We ran HSE06 on a Rb2AsOF5(100) slab (No. 107) (5.9 Å film) and found that its surface energy is 0.14 J/m2. When a Ba2Pb(001) slab (No. 62) (5.3 Å film) is calculated with r2SCAN, the surface energy is 0.50 J/m2. We ran vdW-DF-cx on the (11-20) surface of Ta2NbWC3 (R3m) (6.2 Å film) (remark: doubtful: it includes the strain energy of another functional's geometry) and found that its surface energy is 3.74 J/m2. When a LaScNi2Si2(11-20) slab (No. 164) (6.2 Å film) is calculated with PBEsol, the surface energy is 1.78 J/m2. When a MgY4In3(100) slab (No. 139) (7.9 Å film) is calculated with r2SCAN, the surface energy is 1.00 J/m2. When a CrFeSi(110) slab (No. 216) (13.1 Å film) is calculated with TM, the surface energy is 3.23 J/m2. When the (11-20) surface of CsPtF6 (R-3m) (12.0 Å film) is calculated with PET-MAD-S 1.6 (machine-learned potential), the surface energy is 0.12 J/m2. When the (0001) surface of YZr3 (P63/mmc) (5.2 Å film) is calculated with mBEEF (remark: doubtful: it includes the strain energy of another functional's geometry), the surface energy is 1.22 J/m2. When an Au2In(100) slab (No. 36) (8.8 Å film) is calculated with PBEsol (remark: doubtful: the cells may differ in a second way, such as a distortion that only some of them made, so their differences needn't come from the stated change), the surface energy is 0.75 J/m2. We ran r²SCAN+SOC on a MoSi2-type Au2Al(101) slab (9.3 Å film) and found that its surface energy is 1.25 J/m2. When a CoPt2(100) slab (No. 139) (4.0 Å film) is calculated with HISS (remark: doubtful: it includes the strain energy of another functional's geometry), the surface energy is 2.00 J/m2. We ran rigid-ion Morse (force field) on a Sr4CaO5(110) slab (No. 87) (11.3 Å film) and found that its surface energy is 0.92 J/m2. When the (311) surface of CaTl3 (Pm-3m) (8.6 Å film) is calculated with PET-OMat-S (machine-learned potential) (remark: doubtful: the cells may differ in a second way, such as a distortion that only some of them made, so their differences needn't come from the stated change), the surface energy is 0.43 J/m2. When an IrPtSi(110) slab (No. 216) (11.9 Å film) is calculated with HISS+SOC (remark: doubtful: it includes the strain energy of another functional's geometry), the surface energy is 2.37 J/m2. When an Y2Fe3Al(10-10) slab (No. 194) (13.4 Å film) is calculated with vdW-DF2 (remark: doubtful: it includes the strain energy of another functional's geometry), the surface energy is 1.17 J/m2. We ran PET-OMat-S (machine-learned potential) on a Zr2CoGa(010) slab (No. 11) (7.5 Å film) and found that its surface energy is 1.67 J/m2.